Simulation summary

Within r2SCAN, V3Rh5 (Amm2) is found to have an atomic volume of 13.5 Å^3/atom.
Lu<sub>2</sub>TlC (P6<sub>3</sub>/mmc) was studied in r2SCAN, where its R at λ = 450 nm equals 41 %, its R at λ = 550 nm equals 50 %, its R at λ = 633 nm equals 55 % and its R at λ = 650 nm equals 55 %.
Ag<sub>2</sub>AuGeSe<sub>4</sub> (I-4) was studied in r2SCAN+rVV10, where its spectral position of the reflectivity minimum equals 500 nm and its reflectance at the dip minimum equals 19 %.
CaMn2C2 (I4/mmm) was studied in r2SCAN, where its formation energy per atom equals -0.09 eV/atom.
Within r2SCAN, Mg<sub>5</sub>Pt<sub>4</sub>Sn (P4/mmm) is found to have a number of electrons in occupied 5d states per Pt atom of 9.4, an E<sub>F</sub>-referenced center of mass of the occupied Pt 5d partial DOS of -3.42 eV, a number of electrons in occupied 5s states per Sn atom of 1.6, an E<sub>F</sub>-referenced center of mass of the occupied Sn 5s partial DOS of -7.39 eV, a number of electrons in occupied 5p states per Sn atom of 3.2 and an E<sub>F</sub>-referenced center of mass of the occupied Sn 5p partial DOS of -3.36 eV.
CsRbFeCl<sub>4</sub> (P-1) was studied in r2SCAN+U+rVV10, where its number of electrons in occupied 5p states per Cs atom equals 6.0, its band center ε_5p − E<sub>VBM</sub> of occupied Cs states equals -7.41 eV, its number of electrons in occupied 4p states per Rb atom equals 6.0, its band center ε_4p − E<sub>VBM</sub> of occupied Rb states equals -10.00 eV, its number of electrons in occupied 3d states per Fe atom equals 6.2 and its band center ε_3d − E<sub>VBM</sub> of occupied Fe states equals -3.67 eV.
V<sub>2</sub>Ni<sub>9</sub>Ag (P4/mmm) was studied in r2SCAN, where its V-site V<sub>zz</sub> equals 0.26 ×10²¹ V/m², its V-site field-gradient asymmetry parameter equals 0.00, its magnitude of C<sub>Q</sub>(V) equals 0.326 MHz, its highest-frequency V NQR line equals 0.070 MHz, its Ag-site V<sub>zz</sub> equals 0.29 ×10²¹ V/m² and its Ag-site field-gradient asymmetry parameter equals 0.00.
Sr<sub>2</sub>Ge<sub>3</sub>O<sub>8</sub> (P2<sub>1</sub>/c) was studied in r2SCAN shifted to the HSE06 gap, where its threshold energy for direct absorption of 1 per micrometer equals 5.18 eV, its computed onset–gap separation (E<sub>onset</sub> − E<sub>gap</sub>) equals 0.32 eV, its threshold energy for direct absorption of 10 per micrometer equals 6.34 eV, its α<sub>direct</sub> at λ = 589 nm equals 0.00 per μm and its ideal solar cell efficiency for a 0.5 μm thick absorber with direct absorption only equals 0.0 %.
Within r2SCAN, Y<sub>2</sub>Ni<sub>6</sub>B (Fm-3m) is found to have a total magnetic moment per atom of 0.11 μ_B/atom.
Within r2SCAN+rVV10 shifted to the HSE06 gap, Cs<sub>3</sub>KBi<sub>2</sub>O<sub>5</sub> (Cm) is found to have a refractive index extrapolated to infinite wavelength of 1.85, an ε<sub>∞</sub> of 3.44, a n(589 nm) of 1.91, a birefringence in the long-wavelength limit of 0.068, a Δn(589 nm) of 0.078 and an Abbe number (ν<sub>d</sub>) of 19.
La<sub>2</sub>SnBi<sub>6</sub> (C2/m) was studied in r2SCAN+rVV10, where its density of states at the Fermi energy equals 0.48 per eV per atom.
Within r2SCAN+U, Li2FeO3 (C2/m) is found to have an avg. Bader vol. (Li) of 2.9 Å3, an avg. Bader vol. (Fe) of 6.8 Å3 and an avg. Bader vol. (O) of 13.0 Å3.
ScCoIr<sub>2</sub>B (P4/mmm) was studied in r2SCAN, where its magnitude of C<sub>Q</sub>(Co) equals 42.7 MHz, its highest-frequency Co NQR line equals 9.15 MHz, its B-site V<sub>zz</sub> equals 0.48 ×10²¹ V/m², its B-site field-gradient asymmetry parameter equals 0.00, its magnitude of C<sub>Q</sub>(B) equals 0.473 MHz and its highest-frequency B NQR line equals 0.237 MHz.
Mg<sub>2</sub>PdGa<sub>3</sub> (Pmm2) was studied in r2SCAN, where its partial DOS of Pd 4d states at E<sub>F</sub> per eV and Pd atom equals 0.19, its partial DOS of Ga 4s states at E<sub>F</sub> per eV and Ga atom equals 0.060 and its partial DOS of Ga 4p states at E<sub>F</sub> per eV and Ga atom equals 0.37.
VNi<sub>3</sub>Ga<sub>2</sub> (P4/mmm) was studied in r2SCAN, where its shear modulus G equals 57.8 GPa, its modulus of elasticity in tension equals 157 GPa, its transverse contraction ratio equals 0.36, its ρ equals 8.45 g/cm^3, its incompressibility K equals 181 GPa and its universal anisotropy factor A<sub>U</sub> equals 5.2.
NaBa3N (P63/mmc) was studied in r2SCAN+rVV10, where its Na-site field-gradient asymmetry parameter equals 0.00, its Ba-site V<sub>zz</sub> equals 14.4 ×10²¹ V/m², its Ba-site field-gradient asymmetry parameter equals 0.56, its magnitude of C<sub>Q</sub>(Ba) equals 82.0 MHz, its highest-frequency Ba NQR line equals 43.1 MHz and its N-site V<sub>zz</sub> equals -1.28 ×10²¹ V/m².